Task: estimate the rev-vdW-DF2 result for the band of the antisymmetric C-H stretch of CH3 bonded to C (mixed with the antisymmetric C-H stretch of CH2 bonded to C and Zn; the 2nd highest in wavenumber of 3 such; one mode per cell) at the reacting site after the step ZnEt2 → ZnEt* + Et* on Mo(110) (clean) (cell covering 1.1 square nanometres) (remark: not checked against measurements; the product may have lower forms).
Answer: infrared intensity (per cell, field normal to the surface) 0.5 km/mol